{"formula": "Cl-covered AlN(10-10) at a coverage of 6.5 Cl atoms/nm², starting from the clean surface", "case": "reaction 1/2 Cl2(g) → Cl(surface), 0.93 nm² slab cell", "xc": "HSE06//r²SCAN+rVV10", "remark": "not checked against measurements; a rebuilt layer, which a real surface needn't reach", "mean reaction energy between zero coverage and this coverage [eV]": -2.11, "average ΔE of reaction over the coverage range from 4.3 per nm² to the present coverage [eV]": -2.60}
{"formula": "rearranged, initially bare monoclinic HfO2(001) surface at an adsorbed HCl coverage of 11.4 nm⁻²", "case": "reaction HCl(g) → HCl(surface, split or whole), 1.05 nm² slab cell", "xc": "RPBE//r²SCAN+rVV10", "remark": "not checked against measurements; a rebuilt layer, which a real surface needn't reach", "mean reaction energy between zero coverage and this coverage [eV]": -0.66, "average ΔE of reaction over the coverage range from 8.5 per nm² to the present coverage [eV]": -0.94}
{"formula": "initially clean Al(110) after adsorption of 1.1 Cl atoms per nm²", "case": "reaction HCl(g) → Cl(surface) + 1/2 H2(g), 0.90 nm² slab cell", "xc": "RPBE//r²SCAN+rVV10", "remark": "r2SCAN+rVV10 missed its lab check", "mean reaction energy between zero coverage and this coverage [eV]": -1.27}
{"formula": "initially clean Mo(110) after adsorption of 7.2 F atoms per nm²", "case": "reaction HF(g) → F(surface) + 1/2 H2(g), 0.84 nm² slab cell", "xc": "rev-vdW-DF2//r²SCAN+rVV10", "remark": "r2SCAN+rVV10 missed its lab check", "mean reaction energy between zero coverage and this coverage [eV]": -1.37}